First-principles data

Within r²SCAN+rVV10, amorphous SiYON (28.8 at.% Si, 11.2 at.% Y, 31.2 at.% O and 28.8 at.% N) (remark: a learned potential made the glass) is found to have an average BEC of N of -2.41 e, an average BEC of O of -2.07 e, an average BEC of Si of 3.21 e and an average BEC of Y of 3.71 e.

Within hybrid DFT (HSE06), an arsenic-for-gallium substitution in amorphous InGaZnO (atomic ratio In:Ga:Zn:O = 14.3:14.3:14.3:57.1) (site-averaged) (remark: this method failed its lab check; a learned potential made the glass; only 3 of 6 sites gave a value) is found to have an effective Hubbard U in charge state 0 of 2.41 eV.